Crystal  Symmetry  Case  Theory  Remark  Result
ordered LaAgZn₀.₅Hg₀.₅Ga₂  C222, #21  -  LDA  -  density of states within about 0.4 eV of the Fermi level 0.426 states/eV per atom
ScKO₂  P6₃/mmc, #194  -  r²SCAN  -  lowest optical phonon at the zone centre (negative if imaginary) 73.94 cm⁻¹; mean lattice thermal conductivity at 300 K 10.56 W/(m K); lattice thermal conductivity across the c axis at 300 K 12.09 W/(m K); lattice thermal conductivity along the c axis at 300 K 7.518 W/(m K); mean lattice thermal conductivity at 300 K with a single isotope of each element 10.64 W/(m K)
Sr2CaI6  P-62m  -  r2SCANh  -  computed band gap 3.92 eV
Pt₂Ir₂Pb₄C₃N  Fmmm, #69  -  optB86b-vdW  doubtful: it includes the strain energy of another functional's geometry  energy of formation 0.65 eV/atom
La₂Mg  Cmcm, #63  -  HSEsol  -  computed band gap 0.00 eV
ordered InP₀.₅As₀.₂₅Sb₀.₂₅  R3m, #160  -  mTASK  doubtful: so small a gap may close between the k-points  computed band gap 0.09 eV
Al2PAs  R3m  +0.75% biaxial strain in the (0001) plane  SCAN  -  energy relative to the unstrained cell 1.408 meV/atom; mean in-plane stress, positive in tension 1.383 GPa
Y₂KF₇  Cmmm, #65  -  MS-PBEl  -  volume 17.7 Å³/atom
Cu₄Si  I4/m, #87  ε_[001] = +1.5%, uniaxial  r²SCAN  -  mean transverse strain -0.535 %
Sn₂Zn  C2/m, #12  -  r²SCAN  -  density 7.124 g/cm³; mean distance to the nearest neighbour 2.912 Å; lattice constant a 5.637 Å; lattice constant b 3.398 Å; lattice constant c 7.515 Å; β of the conventional cell 101.2 °
Cd₅La  P6/mmm, #191  lattice parameters set to LaAg₅ values  LDA  -  density of states within about 0.2 eV of the Fermi level 0.381 states/eV per atom
Mg₂Pb₃Se₂Te₃  Imm2, #44  -  r²SCAN  without LO-TO splitting  top optical phonon 227 cm-1